DFT results

Compound & Case & Method & Remark & Result \\
\hline
F_O defect in amorphous InGaZnO$_4$ & charge +1, as a fluoride ion, with F bonded to Ga at 1.88 Å, Zn at 2.20 Å, In at 2.28 Å & r²SCAN & a learned potential made the glass & highest harmonic wavenumber of the defect's atoms, with the host held 471 cm-1; Bader charge of that F -0.80 e \\
interstitial O in amorphous In-Ga-Zn oxide (In:Ga:Zn = 1:2:1) & charge -2, as an oxide ion, with O bonded to Ga at 1.96 Å, In at 2.16 Å, In at 2.22 Å, In at 2.26 Å & r²SCAN & a learned potential made the glass & highest harmonic wavenumber of the defect's atoms, with the host held 531 cm-1; Bader charge of that O -1.31 e \\
N on O's site in amorphous Ga-Zn oxide (Ga:Zn = 2:1) & charge -1, as a nitride ion, with N bonded to Ga at 1.84 Å, Ga at 1.86 Å, Ga at 1.87 Å & r²SCAN & a learned potential made the glass & highest harmonic wavenumber of the defect's atoms, with the host held 768 cm-1; Bader charge of that N -1.61 e \\
Cl interstitial in amorphous In-Zn-O (In:Zn = 1:1) & charge -1, as a chloride ion, with Cl bonded to In at 2.41 Å, Zn at 2.61 Å, Zn at 2.80 Å & r²SCAN & a learned potential made the glass & highest harmonic wavenumber of the defect's atoms, with the host held 320 cm-1; Bader charge of that Cl -0.68 e \\
Cl interstitial in amorphous In-Ga-O (In:Ga = 1:2) & charge -1, as a chloride ion, with Cl bonded to Ga at 2.47 Å, In at 2.50 Å & r²SCAN & a learned potential made the glass & highest harmonic wavenumber of the defect's atoms, with the host held 314 cm-1; Bader charge of that Cl -0.65 e \\
fluorine-on-oxygen substitutional defect in amorphous indium-gallium-zinc oxide (In:Ga:Zn molar ratio of 1:4:1) & charge -1, as a fluoride ion, with two electrons trapped near it, with F bonded to Ga at 2.05 Å, Ga at 2.09 Å, Ga at 2.16 Å & r²SCAN & a learned potential made the glass; in a larger cell the conduction band may take its electrons & highest harmonic wavenumber of the defect's atoms, with the host held 323 cm-1; Bader charge of that F -0.81 e \\
F interstitial in amorphous In-Ga-Zn-O (In:Ga:Zn = 2:1:3) & Q = -1, fluoride ion, CN = 2, F–Zn/F–In distances 1.94/2.35 Å & r²SCAN & a learned potential made the glass & highest harmonic wavenumber of the defect's atoms, with the host held 387 cm-1; Bader charge of that F -0.81 e \\
F on O's site in amorphous In-Ga oxide (In:Ga = 2:1) & charge +1, as a fluoride ion, with F bonded to Ga at 1.97 Å, In at 2.28 Å & r²SCAN & a learned potential made the glass & highest harmonic wavenumber of the defect's atoms, with the host held 370 cm-1; Bader charge of that F -0.80 e \\
N on O's site in amorphous Ga-Zn oxide (Ga:Zn = 1:5) & charge -1, as a nitride ion, with N bonded to Ga at 1.88 Å, Zn at 1.92 Å, Zn at 1.96 Å, Zn at 1.97 Å & r²SCAN & a learned potential made the glass & highest harmonic wavenumber of the defect's atoms, with the host held 741 cm-1; Bader charge of that N -1.56 e \\
chlorine-on-oxygen substitutional defect in amorphous indium-gallium-zinc oxide (In:Ga:Zn molar ratio of 5:1:6) & charge -1, as a chloride ion, with two electrons trapped near it, with Cl bonded to In at 2.67 Å, Zn at 2.73 Å, Zn at 2.75 Å, In at 2.76 Å, In at 2.81 Å & r²SCAN & a learned potential made the glass; the ion has left its site, so it's more like an interstitial near a neutral vacancy; in a larger cell the conduction band may take its electrons & highest harmonic wavenumber of the defect's atoms, with the host held 254 cm-1; Bader charge of that Cl -0.70 e \\
fluorine-on-oxygen substitutional defect in amorphous indium-gallium-zinc oxide (In:Ga:Zn molar ratio of 2:1:1) & charge +1, as a fluoride ion, with F bonded to Zn at 2.01 Å, Ga at 2.16 Å, In at 2.17 Å & r²SCAN & a learned potential made the glass & highest harmonic wavenumber of the defect's atoms, with the host held 403 cm-1; Bader charge of that F -0.79 e \\
fluorine-on-oxygen substitutional defect in amorphous indium-gallium-zinc oxide (In:Ga:Zn molar ratio of 4:2:3) & charge -1, as a fluoride ion, with two electrons trapped near it, with F bonded to Zn at 2.10 Å, In at 2.14 Å, In at 2.27 Å & r²SCAN & a learned potential made the glass; the ion has left its site, so it's more like an interstitial near a neutral vacancy & highest harmonic wavenumber of the defect's atoms, with the host held 406 cm-1; Bader charge of that F -0.80 e \\
nitrogen-on-oxygen substitutional defect in amorphous indium-gallium-zinc oxide (In:Ga:Zn molar ratio of 3:2:1) & charge -1, as a nitride ion, with N bonded to Ga at 1.85 Å, Ga at 1.87 Å, In at 2.11 Å & r²SCAN & a learned potential made the glass & highest harmonic wavenumber of the defect's atoms, with the host held 726 cm-1; Bader charge of that N -1.60 e \\
fluorine-on-oxygen substitutional defect in amorphous indium-gallium-zinc oxide (In:Ga:Zn molar ratio of 3:1:2) & charge -1, as a fluoride ion, with two electrons trapped near it, with F bonded to Ga at 1.98 Å, In at 2.23 Å & r²SCAN & a learned potential made the glass; in a larger cell the conduction band may take its electrons & highest harmonic wavenumber of the defect's atoms, with the host held 340 cm-1; Bader charge of that F -0.81 e \\
interstitial O in amorphous Ga-Zn oxide (Ga:Zn = 1:1) & charge -2, as an oxide ion, with O bonded to Ga at 1.81 Å, Zn at 1.98 Å, Ga at 2.04 Å & r²SCAN & a learned potential made the glass & highest harmonic wavenumber of the defect's atoms, with the host held 702 cm-1; Bader charge of that O -1.32 e \\
F_O defect in a-In-Ga-O (In/Ga = 3/1) & charge -1, as a fluoride ion, with two electrons trapped near it, with F bonded to In at 2.10 Å, In at 2.18 Å & r²SCAN & a learned potential made the glass; in a larger cell the conduction band may take its electrons & highest harmonic wavenumber of the defect's atoms, with the host held 427 cm-1; Bader charge of that F -0.81 e \\
F_O defect in a-In-Zn-O (In/Zn = 1/2) & charge -1, as a fluoride ion, with two electrons trapped near it, with F bonded to Zn at 2.03 Å, In at 2.24 Å, In at 2.40 Å & r²SCAN & a learned potential made the glass; in a larger cell the conduction band may take its electrons & highest harmonic wavenumber of the defect's atoms, with the host held 367 cm-1; Bader charge of that F -0.81 e \\
N_O defect in a-In-Zn-O (In/Zn = 2/1) & charge -1, as a nitride ion, with N bonded to In at 2.08 Å, In at 2.15 Å, In at 2.17 Å, In at 2.21 Å & r²SCAN & a learned potential made the glass & highest harmonic wavenumber of the defect's atoms, with the host held 669 cm-1; Bader charge of that N -1.52 e \\
fluorine-on-oxygen substitutional defect in amorphous indium-gallium-zinc oxide (In:Ga:Zn molar ratio of 2:2:1) & Q = +1, fluoride ion, CN = 2, F–Ga/F–In distances 1.90/2.34 Å & r²SCAN & a learned potential made the glass & highest harmonic wavenumber of the defect's atoms, with the host held 416 cm-1; Bader charge of that F -0.80 e \\
F interstitial in amorphous In-Ga-Zn-O (In:Ga:Zn = 1:1:4) & charge -1, as a fluoride ion, with F bonded to Zn at 2.04 Å, Zn at 2.26 Å, Zn at 2.43 Å, In at 2.50 Å & r²SCAN & a learned potential made the glass & highest harmonic wavenumber of the defect's atoms, with the host held 335 cm-1; Bader charge of that F -0.81 e \\
nitrogen-on-oxygen substitutional defect in amorphous indium-gallium-zinc oxide (In:Ga:Zn molar ratio of 5:1:3) & charge -1, as a nitride ion, with N bonded to Ga at 1.89 Å, Zn at 1.97 Å, Zn at 1.99 Å, In at 2.19 Å & r²SCAN & a learned potential made the glass & highest harmonic wavenumber of the defect's atoms, with the host held 653 cm-1; Bader charge of that N -1.53 e \\
N_O defect in a-In-Ga-O (In/Ga = 1/5) & charge -1, as a nitride ion, with N bonded to Ga at 1.89 Å, Ga at 1.91 Å, Ga at 2.17 Å, In at 2.18 Å & r²SCAN & a learned potential made the glass & highest harmonic wavenumber of the defect's atoms, with the host held 678 cm-1; Bader charge of that N -1.59 e \\
chlorine-on-oxygen substitutional defect in amorphous indium-gallium-zinc oxide (In:Ga:Zn molar ratio of 2:3:1) & charge -1, as a chloride ion, with two electrons trapped near it, with Cl bonded to In at 2.53 Å, Zn at 2.68 Å & r²SCAN & a learned potential made the glass; the ion has left its site, so it's more like an interstitial near a neutral vacancy & highest harmonic wavenumber of the defect's atoms, with the host held 243 cm-1; Bader charge of that Cl -0.67 e \\
fluorine-on-oxygen substitutional defect in amorphous indium-gallium-zinc oxide (In:Ga:Zn molar ratio of 1:1:2) & charge -1, as a fluoride ion, with two electrons trapped near it, with F bonded to Zn at 2.05 Å, In at 2.10 Å, Zn at 2.43 Å, Zn at 2.47 Å & r²SCAN & a learned potential made the glass; in a larger cell the conduction band may take its electrons & highest harmonic wavenumber of the defect's atoms, with the host held 433 cm-1; Bader charge of that F -0.81 e \\